{"formula": "HfZrO4", "sg": "Pc", "case": "F–F defect pair (F_O–F_O), polar orthorhombic phase, Hf and Zr in alternate (001) planes, charge -1, spin 1/2, on the O site with 1 Hf and 2 Zr at a mean 2.11 Å and the O site with 1 Hf and 2 Zr at a mean 2.11 Å, about C1 symmetry, nucleus: F with 1 Hf at 2.19 Å, 2 Zr at 2.20 to 2.34 Å and 1 O at 2.49 Å, part of the defect, 2.2 Å from the atom with the most spin", "xc": "r2SCAN on HSE06 geometries", "remark": "this charge is never the stable one", "Voronoi atomic spin population ρ [electrons]": 0.054}
{"formula": "β-Si3N4", "case": "interstitial Ag atom (Ag_i), charge -2, spin 1/2, about Cs symmetry, nucleus: Si with 4 N at 1.69 to 1.75 Å, 3.2 Å from the atom with the most spin, mean of 2 alike", "xc": "PBEsol on HSE06 geometries", "remark": "this charge is never the stable one", "Voronoi atomic spin population ρ [electrons]": 0.010}
{"formula": "Ge", "case": "N–vacancy defect pair (N_Ge–V_Ge), at the measured lattice, charge -2, spin 1/2, about Cs symmetry, nucleus: Ge with 4 Ge at 2.45 to 2.47 Å, 4.28 Å from the atom with the most spin, mean of 2 alike", "xc": "HSE06", "remark": "probably depends on the cell's size; sensitive to the k-mesh", "Voronoi atomic spin population ρ [electrons]": 0.021, "atomic s spin population ρ_s (PAW sphere) [electrons]": 0.002, "site-projected net spin of p character (PAW sphere) [electrons]": 0.011}
{"formula": "Si", "case": "B–Ni defect pair (B_Si–Ni_i), charge 0, spin 1/2, about Cs symmetry, nucleus: Si with 4 Si at 2.35 to 2.38 Å, 4.4 Å from the atom with the most spin, mean of 2 alike", "xc": "PBEsol on HSE06 geometries", "remark": "another electronic state than HSE06's", "Voronoi atomic spin population ρ [electrons]": 0.004}
{"formula": "MgO", "sg": "Fm-3m", "case": "Zr on Mg's site, charge +1, spin 1/2, about D4h symmetry, nucleus: Zr with 6 O at 2.10 to 2.18 Å, part of the defect and with the most spin", "xc": "PBEsol on HSE06 geometries", "Voronoi atomic spin population ρ [electrons]": 0.644}
{"formula": "4H-SiC", "sg": "P63mc", "case": "C on Si's site next to Ga on Si's site, 4H polytype, charge 0, spin 1/2, on the hexagonal site of Si and the quasi-cubic site of Si, about Cs symmetry, nucleus: C with 4 C at 1.59 to 1.68 Å, part of the defect, 1.59 Å from the atom with the most spin", "xc": "r2SCAN on HSE06 geometries", "Voronoi atomic spin population ρ [electrons]": -0.005}
{"formula": "monoclinic HfO2", "sg": "P21/c", "case": "substitutional vanadium on the Hf site, charge 0, spin 1/2, about C1 symmetry, nucleus: Hf with 7 O at 2.04 to 2.24 Å, 3.39 Å from the atom with the most spin", "xc": "DD-PBE0 on HSE06 geometries", "Voronoi atomic spin population ρ [electrons]": 0.003}
{"formula": "tetragonal rutile SnO2", "case": "Ga–Ta defect pair (Ga_Sn–Ta_Sn), charge +1, spin 1/2, about Cs symmetry, nucleus: Ta with 6 O at 1.90 to 2.06 Å, part of the defect, 4.83 Å from the atom with the most spin", "xc": "HSE06", "Voronoi atomic spin population ρ [electrons]": 0.000}
{"formula": "quartz (SiO2)", "sg": "P3221", "case": "S–S defect pair (S_O–S_O), charge +1, spin 1/2, about C2 symmetry, nucleus: Si with 3 O at 1.59 to 1.60 Å and 1 S at 2.15 Å, 2.15 Å from the atom with the most spin, mean of 2 alike", "xc": "DD-PBE0 on HSE06 geometries", "Voronoi atomic spin population ρ [electrons]": 0.013}
{"formula": "cubic diamond (C)", "case": "N–N defect pair (N_C–N_C), charge +1, spin 1/2, about D3d symmetry, nucleus: C with 4 C at 1.53 to 1.54 Å, 3.74 Å from the atom with the most spin, mean of 6 alike", "xc": "r2SCAN on HSE06 geometries", "Voronoi atomic spin population ρ [electrons]": 0.005}
{"formula": "hexagonal La2O3", "case": "substitutional Si on the La site (Si_La), charge 0, spin 1/2, about Cs symmetry, nucleus: La with 7 O at 2.35 to 2.76 Å, 4.06 Å from the atom with the most spin, mean of 2 alike", "xc": "PBEsol on HSE06 geometries", "remark": "this charge is never the stable one; probably depends on the cell's size", "Voronoi atomic spin population ρ [electrons]": 0.005}
{"formula": "α-Al2O3", "sg": "R-3c", "case": "C–Si defect pair (C_Al–Si_Al), charge +1, spin 1/2, about C3 symmetry, nucleus: Si with 6 O at 1.77 to 1.87 Å, part of the defect, 3.58 Å from the atom with the most spin", "xc": "r2SCAN on HSE06 geometries", "Voronoi atomic spin population ρ [electrons]": 0.000}
{"formula": "zinc-blende GaP", "sg": "F-43m", "case": "Mg on Ga's site next to a vacancy of P, charge -3, spin 1/2, about Cs symmetry, nucleus: P with 3 Ga at 2.33 to 2.34 Å and 1 Mg at 2.59 Å, 4.28 Å from the atom with the most spin, mean of 2 alike", "xc": "HSE06", "Voronoi atomic spin population ρ [electrons]": 0.008, "atomic s spin population ρ_s (PAW sphere) [electrons]": 0.001, "site-projected net spin of p character (PAW sphere) [electrons]": 0.004}
{"formula": "GaAs", "case": "N–O defect pair (N_As–O_As), charge 0, spin 1/2, about Cs symmetry, nucleus: As with 4 Ga at 2.45 to 2.46 Å, 6.28 Å from the atom with the most spin, mean of 2 alike", "xc": "r2SCAN on HSE06 geometries", "remark": "this charge is never the stable one", "Voronoi atomic spin population ρ [electrons]": 0.016}
{"formula": "bixbyite In2O3", "sg": "Ia-3", "case": "Ag on In's site, charge -1, spin 1/2, on the In site with 6 O at a mean 2.19 Å, about C2 symmetry, nucleus: In with 6 O at 2.14 to 2.24 Å, 3.77 Å from the atom with the most spin, mean of 2 alike", "xc": "r2SCAN on HSE06 geometries", "Voronoi atomic spin population ρ [electrons]": 0.001}
{"formula": "alpha-quartz GeO2", "sg": "P3121", "case": "Al–Y defect pair (Al_Ge–Y_Ge), charge -1, spin 1/2, about C1 symmetry, nucleus: Y with 4 O at 2.07 to 2.22 Å, part of the defect, 2.22 Å from the atom with the most spin", "xc": "r2SCAN on HSE06 geometries", "Voronoi atomic spin population ρ [electrons]": -0.004}
{"formula": "HfSiO4", "sg": "I41/amd", "case": "B on Si's site next to F on O's site, charge +1, spin 1/2, about Cs symmetry, nucleus: Hf with 8 O at 2.10 to 2.31 Å, 4.01 Å from the atom with the most spin", "xc": "r2SCAN on HSE06 geometries", "Voronoi atomic spin population ρ [electrons]": 0.002}
{"formula": "C-type Y2O3", "case": "O–O defect pair (O_i–O_i), charge -1, spin 1/2, about C1 symmetry, nucleus: Y with 7 O at 2.23 to 2.37 Å, 2.26 Å from the atom with the most spin", "xc": "r2SCAN on HSE06 geometries", "remark": "this charge is never the stable one", "Voronoi atomic spin population ρ [electrons]": -0.007}
{"formula": "monoclinic ZrO2", "sg": "P21/c", "case": "La–H defect pair (La_Zr–H_i), charge -1, spin 1/2, about C1 symmetry, nucleus: Zr with 7 O at 2.09 to 2.27 Å, 3.32 Å from the atom with the most spin", "xc": "PBEsol on HSE06 geometries", "remark": "this charge is never the stable one", "Voronoi atomic spin population ρ [electrons]": 0.126}
{"formula": "AlN", "case": "Mg–Sc defect pair (Mg_Al–Sc_Al), charge 0, spin 1/2, about Cs symmetry, nucleus: Sc with 4 N at 2.04 to 2.05 Å, part of the defect, 4.98 Å from the atom with the most spin", "xc": "PBEsol on HSE06 geometries", "Voronoi atomic spin population ρ [electrons]": 0.011}
{"formula": "rutile TiO2", "case": "substitutional Os on the Ti site (Os_Ti), charge +2, spin 1, about C2h symmetry, nucleus: Ti with 6 O at 1.84 to 2.09 Å, 3.05 Å from the atom with the most spin, mean of 2 alike", "xc": "r2SCAN on HSE06 geometries", "Voronoi atomic spin population ρ [electrons]": 0.011}
{"formula": "GaN", "case": "substitutional Re on the Ga site (Re_Ga), charge +2, spin 1, about C3v symmetry, nucleus: Re with 4 N at 1.91 to 1.94 Å, part of the defect and with the most spin", "xc": "HSE06", "Voronoi atomic spin population ρ [electrons]": 1.373, "atomic s spin population ρ_s (PAW sphere) [electrons]": 0.016, "site-projected net spin of p character (PAW sphere) [electrons]": -0.001, "d-orbital spin population in the atom's PAW sphere [electrons]": 1.398}